- YSc3InN5 in I4mm, (110) surface, 4.6 Å film: DFT-LDA ionization energy 3.58 eV
- Al3P2As(100) surface in Pmn21, 9.9 Å thick layer: r2SCAN+D3(BJ) ionization energy 5.87 eV
- Ba3GaN3(0001) surface in P63/m, 8.5 Å thick layer: PBE0@PBE ionization energy 3.93 eV
- MgZnO2(10-10) surface in R-3m, 5.3 Å thick layer: DFT-LDA ionization energy 5.26 eV
- InAlP2, (11-20) surface slab, film thickness ~8 Å, {110}-oriented with respect to the parent cubic axes: DFT (PBE) ionization energy 5.53 eV
- SnHfO3 in R-3, 2D sheet, 2 ML: HSE06@PBE ionization energy 5.56 eV
- zinc-blende GaAs in F-43m, (110) surface, 16.0 Å film: SCAN ionization energy 5.07 eV; vs lab value: ionisation energy 5.5 eV (zinc blende, single crystal, (110) face, cleaved in UHV)
- In4O3Te3(010) surface in Cm, 6.3 Å thick layer: DFT (r2SCAN) ionization energy 5.68 eV
- α-PbF2 in Pnma, (010) surface, 5.8 Å film: RPBE ionization energy 5.95 eV
- InGaAlP3(010) surface in Cm, 7.9 Å thick layer: DFT (r2SCAN) ionization energy 5.71 eV
- wurtzite boron nitride(11-20) surface, 5.1 Å thick layer: DFT (PBEsol) ionization energy 6.63 eV
- BiSb5Te9 in Cm, sheet, 1 layer: rev-vdW-DF2 ionization energy 5.23 eV
- SnGeO4(010) surface in P21/c, 7.0 Å thick layer: HSE03 ionization energy 9.05 eV
- Al7GaTe2Se2S4, 2D sheet: RPBE ionization energy 5.12 eV
- BiSbTe3 in R-3m, 2D sheet, 2 ML: r2SCAN+D4 ionization energy 5.05 eV
- ThOS (thorium oxide sulfide) in P4/nmm, (100) slab, 7.9 Å thick layer: TPSS ionization energy 4.99 eV
- NaSnN(11-20) surface in P63mc, 5.0 Å thick layer: DFT (PBEsol) ionization energy 2.98 eV
- NaC in I41/acd, (110) surface, 9.5 Å film: AM05 ionization energy 4.58 eV
- In2AlAs3(11-20) surface in P3m1, 8.4 Å thick layer: DFT (PBE) ionization energy 5.06 eV
- Ge2SSe, neutral vacant selenium site in a sheet, cell size N_atoms = 32: DFT (PBEsol) (remark: doubtful) ionization energy 4.47 eV
- Pb2SSe(100) surface in P4/nmm, 8.6 Å thick layer: DFT (PBEsol) ionization energy 4.56 eV
- CdPbO2 in P4mm, 2D sheet, 2 ML: rev-vdW-DF2 (remark: doubtful) ionization energy 4.00 eV
- HfZrS4 in C2/m, sheet, 2 layers: PBE+D3(BJ) ionization energy 6.34 eV
- SnGeSi(010) surface in Cm, film thickness: 6.2 Å, termination: H: rVV10 ionization energy 4.84 eV
- alpha-PbO2-type germanium(IV) oxide(100) surface in Pbcn, 8.8 Å thick layer: DFT (PBE) ionization energy 8.37 eV
- MgI2 (magnesium diiodide), 2D sheet: PBE+D4 ionization energy 6.47 eV
- AgCu3O2, (0001) surface slab, film thickness ~12 Å, plane indexed on the ordered lattice: HSEsol ionization energy 6.31 eV
- In2SeTe, 2D sheet: hybrid DFT (HSE06) (remark: doubtful) ionization energy 5.89 eV
- InAl2Sb3(11-20) surface in P3m1, 6.6 Å thick layer: PW91 ionization energy 4.69 eV
- RbBr (rubidium bromide) in Pm-3m, (110) slab, 11.2 Å thick layer: PBE+D3(BJ) ionization energy 5.24 eV
- zinc-blende gallium mononitride(110) surface, 4.8 Å thick layer: DFT (r2SCAN) ionization energy 5.81 eV; vs lab value: GaN (P63mc): ionisation energy 7.5 eV (p-type; sum of electron affinity and band gap)
- GeAsSe in Pnna, 2D sheet, 1L: HSE06@PBE ionization energy 6.18 eV